Computed values

Task: estimate the hybrid DFT (HSE06) result for β-NaFeO2-type MgSiN2.
Answer: longest N bond length in the first coordination shell 1.755 Å

Q: What does HSE06+D3 give for C10H6Cl2N2S2 [P-1] (at 2 GPa)?
A: The longest N bond length in the first coordination shell is 1.373 Å and the ΔV/V_0 is -12.30 %.

Q: What does HSE06+D3 give for C3H5N9 [P-1] (-1.5% biaxial strain in the (001) plane)?
A: The longest N bond length in the first coordination shell is 1.438 Å and the (001) out-of-plane strain is 1.460 %.

Task: estimate the DFT (r2SCAN) result for V3WCN2 [Imm2].
Answer: longest N bond length in the first coordination shell 2.116 Å

Task: estimate the DFT (PBEsol) result for InWN3 [Pmc2_1].
Answer: longest N bond length in the first coordination shell 1.944 Å